With hybrid DFT (HSE06), we obtain for SrSF [#12] a mean distance from the Sr site to its 4 nearest neighbours of 2.497 Å.